- Ni₅Ir₂Al₅Si₃ in Pmm2: DFT (r2SCAN) volume 12.4 Å³/atom
- hexagonal Y2O2S in P-3m1: r2SCAN+rVV10 binding energy of a hydrogen-like donor 74.86 meV, orbital radius of a hydrogen-like donor 7.5 Å, static permittivity that screens a point charge 12.9
- As₄S₄(021) surface in C2/c: r2SCAN+rVV10 surface energy 0.18 J/m2
- ScTi₆TaN₈ in Fm3̄m: revTPSS volume 9.8 Å³/atom
- tetragonal BaTiO₃: a search for surface states (r2SCAN) theoretical semilocal surface band gap 2.23 eV
- Li₃Ga₄SbTe₆ in R3: DFT (r2SCAN) shear modulus 17 GPa, Young's modulus 44 GPa
- Ti2V2Mo6ZnGe3C8 in Cm, (001) surface: DFT (r2SCAN) adsorption energy of F by r2SCAN -0.46 eV
- Nb₅Sb₉Se₂₀ in P1: r2SCAN+D4 density 5.71 g/cm³, energy above competing phases 79 meV/atom, states at Fermi level 0.15 per eV per atom
- Pb3WN4 in I-43m: hybrid DFT (HSE06) theoretical band gap 1.56 eV
- ScNiAl in Cmcm: DFT (r2SCAN) bulk modulus 122 GPa
- trirutile FeTa₂O₆(100) surface: r2SCAN+rVV10 surface energy 1.41 J/m2
- Ba₄RuO₆ in I4/mmm: DFT (r2SCAN) shear modulus 50 GPa, Young's modulus 129 GPa
- La₂AgSbO₆(010) surface in P2₁/c: DFT (r2SCAN) surface energy 1.04 J/m2
- Au2As3 in C2/m: DFT (r2SCAN) bulk modulus 72 GPa
- stannite Cu₂HgSiTe₄(001) surface: r2SCAN+rVV10 (remark: may be polar) surface energy 0.92 J/m2
- LaNiGa(100) surface in P2₁/c: RPBE adsorption energy of C by RPBE 2.50 eV, adsorption energy of CH3 by RPBE 0.37 eV, adsorption energy of C less that of CH3 by RPBE 2.13 eV